Relaxed structures from a DFT study of cleavage through a sheet of interstitial H in the (100) plane of Ir (Fm-3m); 13.54 H per nm² or 1 per primitive cell of the plane, neutral cell, cut between atomic planes 1.92 Å apart

They can include metastable forms, forms that only their symmetry keeps from distorting, and reference structures, such as a clean host or a free molecule. Many lattices were held, and may come from another functional. Learned potentials proposed many of the starting structures, and made any amorphous part.

A slab (1 H and 8 Ir atoms), relaxed in r2SCAN with the first 2 atoms held:
9
Lattice="2.7177 0 0 0 2.7177 0 0 0 26" pbc="T T F"
Ir 2.717 0 12.015
Ir 1.358 1.359 13.937
Ir 1.36 1.359 6.337
Ir 0.001 0 8.153
Ir 1.359 1.359 10.09
Ir 2.715 0 15.854
Ir 1.355 1.359 17.792
Ir 2.713 0 19.647
H 1.354 0 20.803

A periodic cell of the crystal with a sheet of the guest (1 H and 8 Ir atoms), relaxed in r2SCAN with its height free:
9
Lattice="2.7177 0 0 0 2.7177 0 0 0 15.6373" pbc="T T T"
Ir 1.357 1.362 1.119
Ir 2.716 0.002 2.998
Ir 1.357 1.361 4.924
Ir 2.716 0.001 6.846
Ir 1.357 1.36 8.766
Ir 2.716 0 10.697
Ir 1.357 1.36 12.583
Ir 2.716 2.716 14.582
H 1.357 1.328 14.965

A periodic cell of the crystal with a sheet of the guest (1 H and 8 Ir atoms), relaxed in r2SCAN with its height free:
9
Lattice="2.7177 0 0 0 2.7177 0 0 0 15.8065" pbc="T T T"
H 1.289 2.678 0.017
Ir 1.289 1.317 1.235
Ir 2.648 2.675 3.123
Ir 1.289 1.315 5.038
Ir 2.648 2.673 6.965
Ir 1.289 1.314 8.883
Ir 2.648 2.672 10.81
Ir 1.289 1.312 12.724
Ir 2.648 2.671 14.614
